Simulation summary

Compound & Symmetry & System & Functional & Remark & γ_surf [J m-2] & measured \\
\hline
beta-SrSi2 & I41/amd & (110) surface, 10.9 Å film & DFT-PBEsol & - & 0.8 & - \\
CaF2-type PtAl₂ & - & (111) facet, film 13.6 angstroms in thickness & PBEsol+SOC & doubtful: it includes the strain energy of another functional's geometry & 1.3 & - \\
beta-Ge3N4 & P63/m & (0001) surface, 7.7 Å film & DFT-PBE & doubtful: it includes the strain energy of another functional's geometry & 1.9 & - \\
D023-ZrGa₃ & - & (100) facet, film 6.0 angstroms in thickness & WC & doubtful: it includes the strain energy of another functional's geometry & 1.5 & - \\
alpha-LiFeO2-type LiInO₂ & - & (110) facet, film 6.1 angstroms in thickness & DFT-PBEsol & - & 1.4 & - \\
RuAl2 & I4/mmm & (100) surface, 4.7 Å film & DFT-PBE & - & 2.5 & - \\
beta-MoSi₂ & - & (0001) facet, film 4.4 angstroms in thickness & rev-vdW-DF2 & doubtful: it includes the strain energy of another functional's geometry & 2.3 & - \\
TiW₂ & #69 & (100) facet, film 7.8 angstroms in thickness & DFT-PBEsol & - & 3.3 & - \\
Mo2Re & Fmmm & (001) surface, 19.9 Å film & PET-OMat-S (machine-learned potential) & - & 2.8 & - \\
Zr₂NC & #166 & (11-20) facet, film 9.8 angstroms in thickness & PW91 & - & 3.1 & - \\
gamma′-Ni₃Al & - & (111) facet, film 8.1 angstroms in thickness & DFT-PBEsol & - & 2.2 & - \\
ScTaC2 & R-3m & (11-20) surface, 9.5 Å film & DFT-PBE & doubtful: it includes the strain energy of another functional's geometry & 3.1 & - \\
zinc-blende GaSb & - & (110) facet, film 17.6 angstroms in thickness & PET-MAD-S 1.6+D3(BJ) (machine-learned potential) & - & 0.7 & - \\
Co2Si-type Ni₂Ge & - & (001) facet, film 3.6 angstroms in thickness & SevenNet-0 (machine-learned potential) & - & 1.6 & - \\
C54 TiGe₂ & #70 & (100) facet, film 3.7 angstroms in thickness & PET-OMat-S (machine-learned potential) & - & 1.3 & - \\
α-W & - & (110) facet, film 6.7 angstroms in thickness & DFT (r2SCAN) & doubtful: it includes the strain energy of another functional's geometry & 3.6 & W (Im-3m): mean surface energy = 2.9 J/m² (crystal-vapor) \\
zinc-blende ZnTe & - & (110) facet, film 15.3 angstroms in thickness & bond-order (force field) & - & 0.7 & surface energy = 0.56 J/m² ((110) face, fracture energy, fracture experiments) \\
InGa₂PAs₂ & #44 & (100) facet, film 4.1 angstroms in thickness & PET-OMAD-S (machine-learned potential) & - & 0.6 & - \\
PbSiC₂ & #156 & (11-20) facet, film 5.1 angstroms in thickness & PBE+D3(BJ) & doubtful: it includes the strain energy of another functional's geometry & 1.3 & - \\
Al₄P₃As & #160 & (11-20) facet, film 7.8 angstroms in thickness & DFT-PBEsol & - & 0.9 & - \\
Ga₂AlPAs₂ & #8 & (010) facet, film 4.0 angstroms in thickness & DFT (r2SCAN) & - & 0.6 & - \\
TaMo & Cmmm & (100) surface, 9.7 Å film & DFT-PBE & - & 3.2 & - \\
rock-salt ZnO & Fm-3m & (110) surface, 4.5 Å film & DFT-PBE & doubtful: it includes the strain energy of another functional's geometry & 1.5 & - \\
AlVC₂ & #186 & (11-20) facet, film 8.2 angstroms in thickness & PET-OMat-S (machine-learned potential) & - & 1.9 & - \\
γ-TaNO & - & (110) facet, film 7.4 angstroms in thickness & DFT-PBEsol & - & 0.9 & - \\
NbNiSi & #131 & (101) facet, film 9.9 angstroms in thickness & MACE-MPA-0 (machine-learned potential) & - & 1.5 & - \\
CoB & #62 & (100) facet, film 10.2 angstroms in thickness & DFT-PBEsol & - & 3.5 & - \\
MnRh & Pm-3m & (110) surface, 16.9 Å film & PET-OMat-S (machine-learned potential) & - & 1.9 & - \\
Hf₂TiC₃ & #71 & (001) facet, film 9.6 angstroms in thickness & SevenNet-0 (machine-learned potential) & - & 3.2 & - \\
Ni₂SeS & #187 & (11-20) facet, film 7.1 angstroms in thickness & RPBE & doubtful: it includes the strain energy of another functional's geometry & 0.1 & - \\
WMoSi₄ & #65 & (010) facet, film 15.8 angstroms in thickness & WC & doubtful: it includes the strain energy of another functional's geometry & 2.6 & - \\
AlCu & P4/mmm & (110) surface, 14.0 Å film & DFT-PBEsol & - & 1.2 & - \\